According to rev-vdW-DF2//r2SCAN+rVV10, dicobalt hexacarbonyl tert-butylacetylene adsorbed on bare GaAs(110) (non-dissociative adsorption, θ = 0.74 nm⁻²) (remark: the same calculation in r2SCAN+rVV10 missed its lab check) has an E_ads (negative for stable adsorption) of -0.67 eV.

According to rev-vdW-DF2, Rh(CH₂CHCH₂)(CO)₂ on the (100) surface of rhodium (remark: this method missed its lab check) has an adsorption energy (negative values indicate binding) of -3.73 eV and a ΔE_form (ref. Rh(s), CH₄(g), H₂O(g), H₂(g)) of 3.94 eV.

According to rev-vdW-DF2//r2SCAN+rVV10, Ti(NMe2)4 adsorbed on bare Cu2O(111) (non-dissociative adsorption, θ = 0.81 nm⁻²) (remark: not checked against measurements; partly dissociated, with a bond stretched by over 18%) has an E_ads (negative for stable adsorption) of -2.82 eV.

According to rev-vdW-DF2, Co(iPr-dad)2 adsorbed on Co/Si-terminated CoSi(100) precovered with 14.1 Si per nm² (1.56 nm² cell, iPr-dad: 1,4-diisopropyl-1,4-diazabutadiene) (remark: this method missed its lab check on clean surfaces; the surface itself rearranges) has an adsorption energy (negative values indicate binding) of -1.79 eV and a shift in adsorption energy vs. the clean surface (positive if weaker) of 0.37 eV.

At the rev-vdW-DF2//r2SCAN+rVV10 level, CF₄ on the GaN(0001) surface with 3/4 ML OH and 1/4 ML H₂O on the top Ga atoms (non-dissociative adsorption, θ = 0.95 nm⁻²) (remark: not checked against measurements; the slab has an unscreened polarization field; the surface is metastable, as it has a lower form) shows an E_ads (negative for stable adsorption) of -0.15 eV.

At the optB88-vdW//rev-vdW-DF2 level, SiCl3CH3 adsorbed on Si/Ti-terminated C54-TiSi2(131) (axes a < b < c) (remark: the same calculation in rev-vdW-DF2 missed its lab check) shows an adsorption energy (negative values indicate binding) of -1.04 eV and a formation energy relative to CH₄(g), SiH₄(g), HCl(g) and H₂(g) of -3.50 eV.

According to RPBE-D3//r2SCAN+rVV10, N₂ on hydroxylated wurtzite ZnO(0001) (5.6 bridging OH/nm²) (non-dissociative adsorption, θ = 0.92 nm⁻²) (remark: not checked against measurements; the slab has an unscreened polarization field) has an E_ads (negative for stable adsorption) of -0.17 eV.

At the RPBE//rev-vdW-DF2 level, Mo(CO)₆* on Si-terminated tetragonal MoSi₂(112) with H* preadsorbed at 4.8 nm⁻² (surface cell area 1.65 nm²) (remark: the same calculation in rev-vdW-DF2 missed its lab check on clean surfaces) shows an adsorption energy (negative values indicate binding) of 0.28 eV.

At the r2SCAN+rVV10//rev-vdW-DF2 level, SiH₂I₂ adsorbed at Ni/Si-terminated NiSi(111) with 1.9 nm⁻² of pre-adsorbed dmap (1.54 nm² cell, dmap: 1-dimethylamino-2-propoxide) (remark: the same calculation in rev-vdW-DF2 missed its lab check on clean surfaces; the layer has a lower arrangement that the search missed) shows an adsorption energy (negative values indicate binding) of -1.02 eV.

At the HSE06-D3//r2SCAN+rVV10 level, Ta(NtBu)(NEt2)3 adsorbed on bare hexagonal La2O3(0001) (non-dissociative adsorption, θ = 0.62 nm⁻²) (remark: not checked against measurements) shows an E_ads (negative for stable adsorption) of -2.50 eV.

At the optB88-vdW//rev-vdW-DF2 level, atomic I adsorbed on Ir(111) precovered with 2.9 CH2CHCH2 per nm² (1.03 nm² cell) (remark: the same calculation in rev-vdW-DF2 missed its lab check on clean surfaces) shows an adsorption energy (negative values indicate binding) of -2.77 eV and a shift in adsorption energy vs. the clean surface (positive if weaker) of 0.25 eV.

According to r2SCAN+rVV10, acetylacetone (enol) adsorbed on graphite(0001) (coverage 0.77 per nm², intact) has an E_ads (negative for stable adsorption) of -0.62 eV.